Simulation summary

Crystal; Case; Functional; Remark; Result
gaseous Pb(OH)3⁻; singlet, anion of: trihydroxolead; ωB97X-D3(BJ); -; "E_ZPE 1.025 eV; lowest harmonic vibrational wavenumber 123 cm^-1; largest harmonic wavenumber 3855 cm^-1"
H at the Σ11 (113)[1-10] STGB in fcc Cu; boundary loaded with 1.18 solute atoms per nm²; r²SCAN; this method missed its lab check; solute segregation energy from its most stable site in bulk Cu to the most favourable segregation site (negative for exothermic segregation) -0.11 eV